At the HSE level, Sc-doped wurtzite GaN with Sc on 41.7% of cation sites (cell and ions relaxed to zero stress, single Ga28Sc20N48 SQS cell) (remark: this method missed its lab check) shows a calculated energy gap (counting any defect levels) of 3.81 eV.